Calculated properties

We ran vdW-DF-cx on Cu$_{2}$AuInTiSe$_{4}$ (P$\bar{4}$2m) (remark: doubtful: it includes the strain energy of another functional's geometry) and found that its formation energy is -0.30 eV/atom.

When NaNbS$_{2}$ (P$\bar{6}$m2) ((0001) plane strained biaxially by -3%, remaining dimensions unchanged) is calculated with hybrid DFT (HSE06), the ⟨d$_{NN}$⟩ is 2.536 Å, the distance from sulfur to the closest atom in its first coordination shell is 2.462 Å and the maximum distance from S to its first-shell neighbors is 2.462 Å.